Computed values

DFT (PBEsol) run on Li₂RaGeSe₄ [No. 121] finished: cell parameter a = 7.009 Å, unit cell dimension c = 8.459 Å, mass density = 5.022 g/cm3, average distance from each atom to its closest neighbor = 2.557 Å
r2SCAN meta-GGA run on Sr₄TiCoO₈ [No. 65], under an applied pressure of 8 GPa (remark: doubtful: the run may have ended in a false, metastable or unconverged electronic or spin state) finished: cell parameter a = 5.291 Å, lattice constant b = 12.39 Å, unit cell dimension c = 5.289 Å, minimum distance from Co to its nearest neighbors = 1.830 Å, maximum first-shell bond length around cobalt = 1.938 Å